First-principles data

* ZnO (zinc monoxide), sodium dopant on a zinc site next to an aluminum dopant on a zinc site, charge 0, C1 symmetry: RPBE at r2SCAN's lattice mean separation of the defect's aluminum atom from 4 neighbouring oxygen atoms 1.784 angstrom
* quartz (silicon(IV) oxide) [#154], hafnium dopant on a silicon site next to an aluminum dopant on a silicon site, charge 0, C1 symmetry: PBEsol at r2SCAN's lattice mean separation of the defect's aluminum atom from 4 neighbouring oxygen atoms 1.741 angstrom